compound & symmetry & case & method & result \\
\hline
MoHfFeAl & P4mm & - & PBEsol+SOC & average DOS within approximately ±0.2 eV of the Fermi level 0.905 states/eV per atom; largest single-site spin moment (m_max) 1.110 μ_B; maximum absolute m_orb over all atomic sites 0.032 μ_B \\
TaWTi & Amm2 & at the lattice parameters of TaWMo & PBEsol & average DOS within approximately ±0.2 eV of the Fermi level 1.140 states/eV per atom; free-carrier plasma energy averaged over all directions 5.699 eV; ρ0λ averaged over transport directions 6.868 10⁻¹⁶ Ω m² \\